DFT results

Calculations on Re₃HfS₆Te₂ (space group No. 156) with HSE06+D3(BJ) yield an average DOS within approximately ±0.4 eV of the Fermi level of 0.514 states/eV per atom.
Calculations on RhCuW₄Ta₆ (space group No. 139) with HISS yield an average DOS within approximately ±0.4 eV of the Fermi level of 0.526 states/eV per atom and an enthalpy of mixing ΔH_mix from the P4/mmm end members Ta₃W₂Cu and Ta₃W₂Rh of -11.07 meV per atom.
Calculations on CaNiC (space group P42/mmc) with r²SCAN yield an average DOS within approximately ±0.4 eV of the Fermi level of 0.395 states/eV per atom.
With BEEF-vdW, we obtain for Cu₂SrO₃ (space group No. 59) (ε_[001] = -0.5%, uniaxial) an average DOS within approximately ±0.4 eV of the Fermi level of 0.327 states/eV per atom, a strain energy of 0.162 meV per atom and a σ (uniaxial, tension positive) of -0.444 GPa.
Calculations on PdNiPt₂Si₂ (space group No. 115) with LDA yield an average DOS within approximately ±0.4 eV of the Fermi level of 0.200 states/eV per atom.
Calculations on GaBa₂Te₄ (space group No. 11) with LDA yield an average DOS within approximately ±0.4 eV of the Fermi level of 0.103 states/eV per atom.
With PBEsol, we obtain for ZrGe (zirconium monogermanide) (space group No. 11) an average DOS within approximately ±0.4 eV of the Fermi level of 0.371 states/eV per atom.
Calculations on OsMnSi₄ (space group No. 123) with optB86b-vdW+SOC yield an average DOS within approximately ±0.4 eV of the Fermi level of 0.393 states/eV per atom.